When the Ag_Cu defect in lautite (CuAsS) (site fraction 1/8) is calculated with PW91, the near-Fermi-level density of states (DOS, window half-width ≈ 0.4 eV) is 0.109 states/eV per atom.

We ran PBEsol on YLuB4C4 (space group P4/m) and found that its cell volume per atom is 9.7 A^3/atom.

We ran r²SCAN on C14 ScMn2 (space group P63/mmc) and found that its near-Fermi-level density of states (DOS, window half-width ≈ 0.4 eV) is 1.038 states/eV per atom.

We ran rev-vdW-DF2 on a 2D slab of Sn2AsBr (space group Pmn21) (2 ML) and found that its electron affinity χ is 4.87 eV.

When a 2D slab of WSTe (space group R3m) (1 layer thick) is calculated with rVV10 (remark: doubtful), the IP is 4.42 eV.

When GeSiN2O(100) (space group P21) (t_film = 9.6 Å) is calculated with HSE06@PBE, the electron affinity χ is 3.33 eV.

We ran PBEsol on a 2D slab of HfPt3S3Te4Se and found that its average nearest-neighbor distance is 2.504 angstrom, its out-of-plane distance between the outermost atoms is 3.229 angstrom, its a-axis length is 3.720 angstrom, its lattice parameter b is 12.79 angstrom, its Se–neighbour distance averaged over the 3 closest atoms is 2.520 angstrom and its Te–neighbour distance averaged over the 3 closest atoms is 2.724 angstrom.

When Co substituting for Ni (site 2 of 3) in Ni3PtSi4 (space group Pm) (1 in 12) is calculated with PBEsol, the near-Fermi-level density of states (DOS, window half-width ≈ 0.4 eV) is 0.278 states/eV per atom.

We ran PET-MAD-S 1.6 (machine-learned potential) on Hf2ZrMoPb2(001) (space group Immm) (t_film = 7.6 Å) and found that its specific surface energy is 0.75 J m-2.

We ran PET-OMat-S (machine-learned potential) on PdNiSi2 (space group Pmn21) (remark: without LO-TO splitting) and found that its highest-frequency Γ mode without LO–TO splitting is 415 cm⁻¹.

We ran r2SCAN+D3(BJ) on In2SeS (space group Pm) and found that its a-axis length is 6.829 angstrom, its lattice parameter b is 3.949 angstrom and its lattice parameter c is 8.634 angstrom.

We ran r²SCAN on Ga substituting for Pd in Li2CdPd (space group Fm-3m) (1 in 8) (remark: doubtful: the cell may not be fully relaxed) and found that its mean distance between the dopant and its 8 nearest neighbours is 2.703 angstrom.

When the Va_Al⁰ defect in TiRhCu2Al8 (space group P422) (24-atom cell, chemical potentials of the pure elements) is calculated with MACE-MPA-0 (machine-learned potential), the defect formation energy is 0.11 eV.

When ScInO3(11-20) (space group R3c) (t_film = 10.8 Å) is calculated with vdW-DF, the IP is 6.58 eV.

When the H_i⁰ defect in Ga3AlN4 (space group Cm) (32-atom simulation cell) is calculated with PBEsol, the maximum host-atom displacement is 0.481 angstrom.

When FeNiB2 (space group Amm2) is calculated with PBEsol, the near-Fermi-level density of states (DOS, window half-width ≈ 0.2 eV) is 0.456 states/eV per atom, the mean Fermi speed is 3.009 10⁵ m/s, the spin polarization around the Fermi energy is 5.86 % and the largest on-site spin moment is 0.946 Bohr magnetons.

We ran PBE+D3(BJ) on a sheet of InGaSe2 (space group P-3m1) (1 layer) (remark: doubtful) and found that its IP is 6.05 eV.

Experiment gives SiO2 (amorphous) an electron affinity of 0.9 eV (298 K). We ran PW91 on alpha-cristobalite silica(100) (space group P41212) (t_film = 10.1 Å) and found that its electron affinity χ is 5.25 eV.

We ran PBE+D4 on the Li_i⁰ defect in cotunnite-type strontium hydride (24-atom simulation cell) (remark: doubtful: the moment doesn't fit the electron count, so bands are partly filled on this k-mesh) and found that its net spin magnetisation per cell is 0.731 Bohr magnetons and its largest on-site spin moment is 0.167 Bohr magnetons.

We ran r²SCAN on NaLiNb2O6 (space group R3) (remark: doubtful: it includes the strain energy of another functional's geometry) and found that its ΔHf is -2.77 eV atom⁻¹.

We ran MACE-MPA-0 (machine-learned potential) on InCu3O2 (space group R-3m) and found that its frequency of the lowest Γ-point optical mode (negative values denote imaginary frequencies) is 37.49 cm⁻¹.

We ran r²SCAN on RbNaTiF6 (space group F-43m) and found that its theoretical electronic band gap is 5.34 eV.

When SiV2MoO10 (space group P-4) is calculated with PBE+D3(BJ), the static relative permittivity is 12.8.

When the B_i⁰ defect in LiPt6Pd (space group P4/mmm) (32-atom simulation cell) is calculated with PBE, the near-Fermi-level density of states (DOS, window half-width ≈ 0.4 eV) is 0.990 states/eV per atom.

We ran PBEsol on HfCoSi(110) (space group F-43m) (t_film = 10.1 Å) and found that its work function is 3.98 eV.

When BaFeNiAl9 (space group P-6m2) is calculated with PET-OMat-S (machine-learned potential), the cell volume per atom is 18.2 A^3/atom.

When the Va_Se⁰ defect in Hg2SeS (space group P-4m2) (32-atom cell, chemical potentials of the pure elements) is calculated with LDA, the defect formation energy is 2.00 eV.

We ran SevenNet-0 (machine-learned potential) on RbNa3Li4O4 (space group Pm) and found that its G_VRH is 17.31 GPa, its isotropic Young's modulus in the Voigt–Reuss–Hill (VRH) scheme is 42.06 GPa, its highest zone-center phonon frequency of the computed cell is 787.0 cm⁻¹, its Poisson's ratio (Voigt–Reuss–Hill average) is 0.215, its polycrystalline longitudinal sound velocity is 4.372 km s⁻¹ and its polycrystalline transverse sound velocity is 2.635 km s⁻¹.

Experimentally, Pd (Fm-3m) has a work function of 4.99 eV (value at 0 K, vacuum thermionic emission). We ran PBEsol on the (001) face of Pd (palladium) (space group Fm-3m) (t_film = 11.6 Å) and found that its work function is 5.23 eV.

When Ga2AlNP2(100) (space group Imm2) (t_film = 7.2 Å) is calculated with PBE, the IP is 5.08 eV.

When the (11-20) surface of Zr2AlC MAX phase (space group P63/mmc) (8.2 Å film) is calculated with PBEsol, the work function is 2.97 eV.

We ran PBE+D3(BJ) on BaSrGa8 (space group C2/m) and found that its near-Fermi-level density of states (DOS, window half-width ≈ 0.4 eV) is 0.280 states/eV per atom.